DFT results

Within GGA-PBEsol, MnFePdNi5 (P4/mmm) (+1.6% biaxial strain in the (100) plane) is found to have a length of lattice vector c of 7.192 Å, a theoretical density of 9.215 g/cc, a mean NN distance of 2.464 Å, a shortest Mn nearest-neighbour distance of 2.530 Å, a maximum distance from Mn to its first-shell neighbors of 2.634 Å and a strain perpendicular to the (100) plane of -1.766 %.

Within DFT-LDA, VBC (P-6m2) is found to have a unit-cell parameter a of 2.752 Å, a length of lattice vector c of 3.334 Å, a theoretical density of 5.602 g/cc, a mean NN distance of 1.827 Å, a shortest B nearest-neighbour distance of 1.589 Å and a maximum distance from B to its first-shell neighbors of 1.589 Å.